## TiN(001)/m-HfO2(010)/TiN(001) stack with 7.5 excess O nm⁻² and an interstitial H, 3.9 Å inside the electrode from interface 2, 9.4×10¹³ per cm²
HSE06 hybrid DFT results
remark: one site in one model; only metastable here
Bader charge on H: 0.22 e